gas-phase ion-pair formation e⁻ + AlMeEt → AlMe⁺ + C2H5⁻ + e⁻
functional: ωB97M-V//ωB97X-D3(BJ)
remark: not checked against measurements
thermodynamic energy threshold E_thr at 0 K: 9.50 eV